First-principles data

Compound  Symmetry  System  Theory  Result
ZnIn2SiO6  R-3  -  PBEsol  ε(0) 21.6
BaPbHfZrO6  Cm  -  r2SCAN  density ρ 8.056 g/cm^3; average nearest-neighbor distance ⟨d_NN⟩ 2.162 Å; lattice constant a 10.22 Å; b-axis length 5.900 Å; c lattice constant 5.959 Å; β (conventional cell) 125.4 deg
AlB4N5  R3m  -0.5% biaxial strain in the (0001) plane  r2SCAN  strain perpendicular to the (0001) plane 0.103 %
Fr2NaInF6  Fm-3m  -  HSE06  lowest zone-centre optic mode frequency (negative when imaginary) 56.65 cm⁻¹
MgZn4Se2Te3  R3m  -2% uniaxial strain along [1-100]  r2SCAN  lowest zone-centre optic mode frequency (negative when imaginary) 27.86 cm⁻¹
Mg3BN3  P4/mmm  -2% biaxial strain in the (001) plane  PBEsol  strain energy 8.068 meV atom⁻¹; mean in-plane stress (negative in compression) -6.226 GPa
Ti2Au2In3Ga  Fmmm  -  r2SCAN  ΔE_f -0.29 eV/atom
Cu2CdSnSSe3  Cm  -  r2SCAN  atomic volume 23.7 Å³/atom